DFT results

We ran GGA-PBE on the (100) surface of BaCuNiAs2 (I-4m2) (8.4 Å film) and found that its mean distance to the nearest neighbour is 2.547 Å, its distance between the film's outermost nuclei is 6.838 Å and its shortest distance between two atoms is 2.307 Å.
When a (101)-oriented film of Co2B (approximately 8 Å thick, with P on the outermost B sites) is calculated with GGA-PBEsol, the mean distance to the nearest neighbour is 2.072 Å, the height between the outermost atoms is 7.195 Å and the distance from a replaced site to the nearest atom of the rest of the film is 2.143 Å.
We ran GGA-PBE on Ge4Si3C (11-20) (P3m1) (film thickness 3.8 Å) and found that its mean distance to the nearest neighbour is 2.182 Å, its distance between the film's outermost nuclei is 2.603 Å and its shortest distance between two atoms is 1.903 Å.
We ran GGA-PBEsol on Zr3CN2 (10-10) (P-3m1) (film thickness 8.5 Å) and found that its mean distance to the nearest neighbour is 2.140 Å, its distance between the film's outermost nuclei is 7.114 Å and its shortest distance between two atoms is 2.027 Å.
When HfSnS4 (0 1 0) (Pc) (film thickness 12.6 Å) is calculated with GGA-PBEsol, the mean distance to the nearest neighbour is 2.491 Å, the distance between the film's outermost nuclei is 11.91 Å and the shortest distance between two atoms is 2.432 Å.
When TaVO5 (1 0 0) (Pmn2_1) (film thickness 3.8 Å) is calculated with GGA-PBE, the mean distance to the nearest neighbour is 1.758 Å, the distance between the film's outermost nuclei is 2.629 Å and the shortest distance between two atoms is 1.622 Å.
When the (11-20) surface of WC-type VN (P-6m2) (8.1 Å film) is calculated with GGA-PBEsol, the mean distance to the nearest neighbour is 1.978 Å, the distance between the film's outermost nuclei is 6.579 Å and the shortest distance between two atoms is 1.889 Å.
When the (10-10) surface of CsICl2 (R-3m) (7.2 Å film) is calculated with r²SCAN, the mean distance to the nearest neighbour is 2.797 Å, the distance between the film's outermost nuclei is 5.535 Å and the shortest distance between two atoms is 2.471 Å.
We ran GGA-PBE on Ga3B2As4Sb (11-20) (R3m) (film thickness 7.7 Å) and found that its mean distance to the nearest neighbour is 2.283 Å, its distance between the film's outermost nuclei is 7.568 Å and its shortest distance between two atoms is 2.027 Å.
When GaAlAsBi (11-20) (R3m) (film thickness 6.3 Å) is calculated with LDA, the mean distance to the nearest neighbour is 2.510 Å, the distance between the film's outermost nuclei is 5.035 Å and the shortest distance between two atoms is 2.422 Å.
We ran r²SCAN on YGaAl2N4 (0 1 0) (C2/m) (film thickness 7.7 Å) and found that its mean distance to the nearest neighbour is 2.002 Å, its distance between the film's outermost nuclei is 6.538 Å and its shortest distance between two atoms is 1.896 Å.
When Pb3SeTe2 (0 0 1) (Immm) (film thickness 13.4 Å) is calculated with GGA-PBEsol, the mean distance to the nearest neighbour is 3.010 Å, the distance between the film's outermost nuclei is 11.52 Å and the shortest distance between two atoms is 2.883 Å.
When LiSiNO (1 0 0) (Pca2_1) (film thickness 7.8 Å) is calculated with GGA-PBEsol, the mean distance to the nearest neighbour is 1.689 Å, the distance between the film's outermost nuclei is 6.232 Å and the shortest distance between two atoms is 1.580 Å.
We ran rev-vdW-DF2 on a 2D form of GeBi2Te4 (R-3m) (1L) and found that its mean distance to the nearest neighbour is 3.036 Å, its height between the outermost atoms is 11.07 Å and its lattice constant a is 4.332 Å.
When γ-MoC (11-20) (P-6m2) (film thickness 10.2 Å) is calculated with GGA-PBE, the mean distance to the nearest neighbour is 2.139 Å, the distance between the film's outermost nuclei is 8.571 Å and the shortest distance between two atoms is 2.032 Å.
We ran GGA-PBE on scheelite CaWO4 (0 0 1) (film thickness 8.6 Å) and found that its mean distance to the nearest neighbour is 1.904 Å, its distance between the film's outermost nuclei is 7.668 Å and its shortest distance between two atoms is 1.782 Å.